Computed values

formula & symmetry & case & method & result \\
\hline
Sn$_3$GeMo$_4$O$_{16}$ & #6 & - & r2SCAN meta-GGA & computed band gap 2.69 eV \\
Pd$_4$Be$_3$P & #123 & - & r2SCAN meta-GGA & formation energy -0.51 eV/atom \\
Ta21O25 & Cmmm & - & r2SCAN meta-GGA & mean surface energy of the equilibrium shape 0.69 J/m²; share of the equilibrium shape on its main form of face 72 %; flatness of the equilibrium shape 4.84; elongation of the equilibrium shape 1.01; sphericity of the equilibrium shape 0.62; formation energy of a 5 nm particle -2.169 eV per atom \\
Pa3AsN4 & Cmcm & - & HSE06 hybrid DFT & bulk modulus in HSE06 165 GPa; shear modulus in HSE06 55 GPa; Young's modulus in HSE06 149 GPa \\
Y3AlThGe3O14 & R-3m & - & HSE06 hybrid DFT & computed band gap 5.33 eV \\
CaFe2O4-type CaGa$_2$O$_4$(101) surface & - & - & r2SCAN meta-GGA & surface energy 1.37 J/m2 \\
CdBe$_4$Te$_5$ & #82 & - & HSE06 hybrid DFT & computed least direct gap 3.32 eV; computed band gap with spin-orbit coupling 2.57 eV \\
NbFeAl$_2$ & #55 & - & r2SCAN meta-GGA & density 5.67 g/cm³; cohesive energy 4.85 eV/atom; states at Fermi level 0.379 per eV per atom \\
Ti4AlSn2N2 & P-6m2 & - & r2SCAN meta-GGA & magnetic moment 0.00 μB/atom \\
Co$_2$Cr$_3$O$_{12}$ & #60 & - & r2SCAN meta-GGA & density 3.53 g/cm³; energy above competing phases 8 meV/atom; cohesive energy 4.75 eV/atom \\
NaAlGeO4 & Pna21 & - & HSE06 hybrid DFT & computed band gap 5.78 eV \\
Zr$_5$Nb$_3$N$_8$ & #229 & neutral vacancy on the N sublattice, N-rich & GGA-PBEsol & formation energy 1.08 eV \\
CaGd$_3$Tb$_4$N$_8$ & #65 & neutral vacancy on the N sublattice, N-rich & r2SCAN meta-GGA & formation energy 0.51 eV \\
Mg8Mo16O55Te & P1 & - & HSE06 hybrid DFT & volume 16.4 Å³/atom \\
Cd$_2$NbSbO$_7$ & #46 & - & r2SCAN meta-GGA & density 6.59 g/cm³; energy above competing phases 0 meV/atom; cohesive energy 4.75 eV/atom \\
CuGe$_2$P$_3$ & #9 & - & r2SCAN meta-GGA & formation energy -0.14 eV/atom \\